Within r²SCAN-D4//ωB97X-D3(BJ), the reactant complex of the gas-phase reaction Si(CH3)3(NHSi(CH3)3) + SiH3OH → Si(CH3)3(OSiH3) + Si(CH3)3(NH2) (singlet; second reactant: a molecular model of a lone silanol, in its smallest model; surface modeled: silica) (remark: not checked against measurements) is found to have a H − H(separated reactants) at 298 K of -31.3 kJ mol⁻¹.

the gas-phase reaction RhI3 → RhI2 + I was studied in rev-vdW-DF2//PBE0-D3(BJ) (remark: not checked against measurements; a ground state's spin is unsure), where its Δ_rH(298 K) equals 205.9 kJ mol⁻¹.

the aqueous-phase ligand exchange between [Ru(HO2)(OH)3(H2O)2] and H2O2 yielding [Ru(HO2)2(OH)2(H2O)2] + H2O (ligand, in any protonation state: peroxide) was studied in r²SCAN-D4/SMD//B3LYP-D4 with 12 explicit outer waters (remark: not checked against measurements, and ωB97M-V/SMD's mean absolute error on binding constants is 1.8 log units), where its log K at 25 °C equals 7.9.

Within r2SCAN, an In atom (bonded to 5 O; 3.97 Å from the defect) at an O vacancy (charge +2; the missing O was bonded to 2 In and 2 Zn; nearest metals Zn at 2.2 Å, In at 2.4 Å, In at 2.5 Å, Zn at 2.7 Å and Ga at 3.4 Å) in amorphous In-Ga-Zn oxide (In:Ga:Zn = 3:1:1) (remark: not checked against measurements; a learned potential made the glass; without the cell's charged background, about 0.2 eV higher per unit of positive charge; with the core hole its sign may differ) is found to have an initial-state ΔBE(In 1s) vs. the In mean in the defect-free film of 0.02 eV and a defect-induced initial-state shift in the In 1s binding energy of the same atom of 0.05 eV.

Within HSE06 on r²SCAN geometries, an O atom (bonded to 1 In, 1 Ga and 1 Zn; 2.51 Å from the defect) at interstitial H (charge -1; as a hydroxyl; nearest metals Ga at 2.6 Å, In at 2.7 Å, In at 2.7 Å, In at 2.9 Å and Zn at 3.0 Å) in low-density amorphous InGaZnO4 (5.24 g/cm³) (remark: such values missed their lab check; a learned potential made the glass; metals trap two of the electrons, and in HSE06 such forms are almost never as stable as charge +1; includes a lasting rearrangement of the glass) is found to have a ¹⁷O C_Q of 4.52 MHz.

HfO2 in the tetragonal P42/nmc structure with La replacing 12.5% of the cations, charge-balanced by vacancies on 3.12% of the O sites (epitaxially strained to the (001) plane of the polar phase at -2% biaxial strain, in its own lowest-energy orientation, single Hf28La4O62 SQS) was studied in r²SCAN+rVV10 (remark: the tetragonal cell is distorted, and is tetragonal only on average), where its ρ equals 10.037 g cm⁻³ and its effective frequency of the polar lattice vibrations equals 247 cm-1.

Within ωB97M-V//r²SCAN+rVV10, the etch reaction TiO2(s) + 4 Hhfac(g) → Ti(hfac)4(g) + 2 H2O(g) of bulk TiO2 [P42/mnm] (remark: only r2SCAN+rVV10 has a lab check's verdict) is found to have a net reaction energy per atom removed of 0.13 eV.

Within HSE06, YNi2Si2 [I4/mmm] (remark: not checked against measurements) is found to have a (ρ₀λ)_a, constant mean free path of 12.0 ×10⁻¹⁶ Ω m², a resistivity–mean free path product for transport along c, constant-λ approximation of 7.85 ×10⁻¹⁶ Ω m² and a (ρ₀λ)_avg, average over transport directions, constant mean free path of 10.2 ×10⁻¹⁶ Ω m².

The reaction tBuCOOH → C5H9O2* + H* (by C-H scission; tBuCOOH = pivalic acid) on bare Ru(0001) (1.01 nm² cell) was studied in r²SCAN+rVV10, where its Bader partial charge on the reacting C atom in the transition-state structure equals -0.18 e and its Bader partial charge on the reacting H atom in the transition-state structure equals -0.04 e.

the AlF3···SiHCl3 precursor complex on the gas-phase silylation pathway to Al(SiCl3)F2 + HF (multiplicity = 1) was studied in ωB97X-D3(BJ), where its molar entropy at 298 K and 1 bar referenced to the isolated reactants equals -140.7 J/(mol K), its length of the extra aluminum-chlorine bond connecting the two reaction partners equals 2.41 Å, its Al-Cl Mayer bond order (extra bond between the reactants) equals 0.44 and its q_Hirshfeld (first reactant fragment) equals -0.29 e.

a two-atom system of uncharged Rb and Ba in free space (for the lowest-energy unrestricted determinant found) was studied in scalar-relativistic r²SCAN, where its net unpaired electron count at an internuclear distance of 0.9 Å equals 1, its net unpaired electron count at an internuclear distance of 1 Å equals 1, its net unpaired electron count at an internuclear distance of 1.1 Å equals 1, its net unpaired electron count at an internuclear distance of 1.2 Å equals 1, its net unpaired electron count at an internuclear distance of 1.3 Å equals 1 and its net unpaired electron count at an internuclear distance of 1.4 Å equals 3.

a two-atom system of uncharged N and Rb in free space (head-on impact, CM-frame energies, lowest electronic state obtained) was studied in scalar-relativistic Hartree-Fock (remark: not checked against measurements), where its classical turning point at 1000 eV equals 0.4087 Å and its classical turning point at 3000 eV equals 0.2605 Å.

A Cl atom (bonded to Al; accepting an H bond from O) of intact adsorbed AlMe2Cl on Si(100)-2×1 surface saturated with H–Si–Si–OH dimers, all oriented the same way within a row (coverage = 0.85/nm2) was studied in HSE06 ΔSCF on r²SCAN+rVV10 geometries (remark: not checked against measurements), where its core-level Cl 2p3/2 binding-energy shift (relative to Cl bonded to Al in gaseous AlMe2Cl) equals -2.19 eV.

A Ga atom (neighbours O at 1.82, 1.86, 1.87 and 1.95 Å; nearest metal Ga at 2.98 Å; 4.5 Å from the defect) at an O vacancy holding one H (charge 0; as H on metal; the missing O was bonded to 3 Ga; nearest metals Ga at 1.5 Å, Ga at 1.8 Å, Ga at 2.1 Å, Ga at 3.2 Å and Ga at 3.7 Å) in amorphous GaZnO_x (Ga/Zn = 5/1) was studied in LAK on r²SCAN geometries (remark: not checked against measurements; a learned potential made the glass; the isotropic part lacks core polarization; this form is never the stable one in HSE06), where its ⁶⁹Ga isotropic HFC constant equals 59.2 MHz, its principal value of A(⁶⁹Ga) with the smallest magnitude equals 56.2 MHz, its ⁶⁹Ga HFC tensor principal value of intermediate magnitude equals 56.9 MHz and its ⁶⁹Ga hyperfine principal value (largest in magnitude) equals 64.5 MHz.

The reaction N-H* + AlMe2(OiPr) → N-AlMe(OiPr)* + CH4 (AlMe2(OiPr) = isopropoxodimethylaluminium) on amorphous Si3N4 with surface densities of 4.3 NH2 and 4.3 NH per nm² (in-plane cell area 1.16 nm², pressure of the gas 10 Pa) was studied in transition-state theory on optB88-vdW//r²SCAN+rVV10 (remark: r2SCAN+rVV10 missed its lab check on sticking probabilities; its edge-sharing tetrahedra may be unusually reactive; one patch of a glass that a learned potential made; the slab has a lower form; with estimated vibrations), where its log10 k_fwd (k_fwd in s⁻¹, adsorbed reactant) at 250 °C equals 0.8.

Within r²SCAN on r²SCAN+rVV10 geometries, a C atom (bonded to 3 H and Si; one of 3 alike) of intact adsorbed SiMe3(OMe) on clean NiAl(110) (coverage = 1.08/nm2) (remark: the hole is probably overscreened in this small cell) is found to have a Bader charge of C with the core hole (hole charge included) of -1.43 e and an increase in the adsorbate's Bader electron population with the core hole (an overestimate of the charge transfer) of 0.31.

The etch step Br2(g) → Br (on 1 Hf and 1 O) + Br (on 2 Hf) (Br2 breaking its Br-Br bond) on bare monoclinic HfO2(001) (1.06 nm² cell) was studied in HSE06-D3(BJ)//r²SCAN+rVV10 (remark: not checked against measurements; the surface is metastable, as it has a lower form), where its E_ads before reaction (negative = bound) equals -1.61 eV and its E(product) − E(separated reactants) equals -1.71 eV.

Within ωB97M-V/SMD//B3LYP-D4 with 12 explicit outer waters and a learned potential's vibrations, the aqueous conversion of [CoF5(H2O)]²⁻ (octahedral, singlet) to [CoF5(H2O)]²⁻ (octahedral, quintet) (remark: not checked against measurements; unsure by about 10 kJ/mol; a species may have a lower form) is found to have a standard Gibbs energy difference (products − reactants) at 25 °C of 4.0 kJ mol⁻¹.

Within r²SCAN+rVV10, the etch step (*O)2SiF2 + PF3(g) → (*O)SiF3 + *OPF2 (PF3 breaking the Si-O back bond) on α-quartz SiO2(0001) with 9.7 geminal silanols per nm² (1.44 nm² cell) is found to have a HOMO level of the slab before the etch step (E_vac = 0) of -8.17 eV, a slab LUMO energy vs. vacuum before the reaction step of -1.95 eV and a change in the slab's outward dipole per simulation cell on going from the unreacted surface to the saddle point of 0.26 e Å.

dual cation-doped m-Hf0.5Zr0.5O2 (P21/c) with Y on 6.25% and Ti on 3.12% of cation sites and charge-compensating vacancies on 1.56% of O sites (stress-free, Zr15Hf14Y2TiO63 SQS supercell, one configuration) was studied in r2SCAN, where its average clamped static dielectric constant equals 19.0, its lowest principal static dielectric constant at constant strain equals 16.3, its intermediate principal static dielectric constant (strain-clamped) equals 19.5 and its ε_max^S (static, largest principal value) equals 21.1.

the surface reaction IrF6(ads) + Zn(ads) → IrF5(ads) + ZnF(ads) on Ir(111) was studied in harmonic transition-state theory on r²SCAN+rVV10//rev-vdW-DF2 (remark: the same calculation in rev-vdW-DF2 missed its lab check on barriers), where its log10(k_f/s⁻¹) at 200 °C, per site at unit coverages equals 12.2, its log10(k_f/s⁻¹) at 300 °C, per site at unit coverages equals 12.1, its log10(k_f/s⁻¹) at 400 °C, per site at unit coverages equals 12.1 and its common logarithm of the rate constant of the back reaction in s⁻¹ per site, at 300 °C and unit coverages equals -3.3.

The reaction Cl* + Si2H6 → H* + SiH2(SiH3)Cl on (2×1)-reconstructed Si0.5Ge0.5(100) with each dimer atom capped by one Cl (simulation cell cross-section 1.22 nm²) was studied in r²SCAN+rVV10 (remark: one random arrangement of the alloy), where its newly formed H-Si bond length in the product equals 1.49 Å.

Within r²SCAN+rVV10, MoO2Cl2 adsorbed on a full inhibitor layer of pivalic acid (bound by tBuCOOH → C5H9O2* + ½ H2; 3.9 per nm²) on clean TiN(100) (simulation cell cross-section 1.78 nm²) (remark: the adsorbed precursor is ionized, so this holds only at about one per cell; the reference layer relaxed to a lower form) is found to have a minimum interatomic distance between Mo of the adsorbed molecule and H of the inhibitor layer of 3.19 Å, an elevation of the precursor's Mo above the highest non-hydrogen atom of the undisturbed layer of 2.7 Å and a net Bader charge on the adsorbed molecule of -0.41 e.

Within G0W0@r²SCAN + r²SCAN+rVV10 relaxation energies, Mg on Mo's site in 2H-MoS2 [P63/mmc] (remark: a doubtful quasiparticle; not converged with the cell's size; not checked against measurements) is found to have a double acceptor level (-/2-) above E_v of 0.88 eV.

Cleavage through a sheet of Zn on Co sites in the (0001) plane of Co [P63/mmc] (4.78 Zn per nm² or 1 per 4 primitive cells of the plane, neutral cell, cut between atomic planes 1.98 Å apart) was studied in RPBE on rescaled PBEsol geometries (remark: not checked against measurements), where its ideal work of separation to form two relaxed surfaces equals 3.23 J/m².

gaseous Si(NMe2)(OH)3 was studied in PBE0-D3(BJ), where its dipole moment equals 0.89 D, its E_HOMO equals -6.48 eV, its calculated HOMO-LUMO energy gap equals 6.10 eV, its ZPE correction to the electronic energy equals 332.9 kJ mol⁻¹, its absolute entropy at 298 K (standard state) equals 407 J/(mol K) and its ω of the strongest IR band (harmonic) equals 838 cm-1.

one Cu atom on free-standing monolayer 1H-MoS2 with one S vacancy in the upper face, at 6% biaxial tension was studied in rev-vdW-DF2 on r²SCAN+rVV10 geometries (remark: the same calculation in r2SCAN+rVV10 missed its lab check), where its maximum binding energy over all sites, relative to the free atom (positive = bound) equals 3.57 eV, its penetration transition-state energy vs. free atom equals -1.98 eV, its ΔE at the most stable site, relative to an adatom on the defect-free sheet equals -1.61 eV and its energy difference between the penetration transition state and an adatom on the pristine sheet, positive if the transition state is higher equals -0.02 eV.

Within r²SCAN+rVV10, polar Pca2₁ ZrO2 with cation-site fractions of 6.25% Ba and 6.25% W (σ = 0, Zr28Ba2W2O64 SQS (one configuration), monodomain, direction 1 = longest axis, direction 3 = +P defined from the fluorite structure) (remark: not checked against measurements; functionals disagree widely) is found to have an e33 piezoelectric coefficient of -3.57 C m⁻².

Within RPBE//rev-vdW-DF2, HCN* dissociation to CN* + H* at the (211) surface of rhodium (remark: not checked against measurements) is found to have a reaction energy at infinite separation of the adsorbed species of -0.38 eV.

Within HSE06, fluorine interstitial defect in a-In-Zn-O, In/Zn = 1/1 (fluoride site at q = -1, bond lengths F–Zn 2.06 Å, F–In 2.40 and 2.46 Å, Fermi level at the CBM, relative to ½F2) (remark: a learned potential made the glass; not checked against measurements; one site in one model) is found to have a formation energy at charge -1 of -2.78 eV.

Bi on Ge's site next to a vacancy of Ge in diamond-cubic Ge [Fd-3m] (net spin 2 μB at charge -1 and 1 μB at charge -2) was studied in DD-r²SCAN (remark: the spin is unsure; depends on the cell's size; such values missed their lab check), where its relaxation energy in charge state -1, from the equilibrium geometry of charge state -2 equals 0.03 eV, its S_HR in charge state -1, from the geometry of charge state -2 equals 2.4, its effective phonon energy ħΩ in charge state -1, along the -1/-2 configuration coordinate equals 12 meV, its relaxation energy in charge state -2, from the equilibrium geometry of charge state -1 equals 0.04 eV, its S_HR in charge state -2, from the geometry of charge state -1 equals 2.7 and its effective phonon energy ħΩ in charge state -2, along the -1/-2 configuration coordinate equals 14 meV.

Within r²SCAN + T-matrix and Boltzmann transport, aluminum at the germanium position (Al_Ge) in tetragonal GeO2 (charge state -1, free-carrier scattering neglected, defect concentration 1 × 10²⁰ cm⁻³, directionally averaged) (remark: this method missed its lab check on dopants that give free carriers; the defect's scattering is probably a little low) is found to have a drop in κ_lat at T = 300 K of 7.0 % and a Δ(1/κ) at 300 K of 1.4 m K/kW.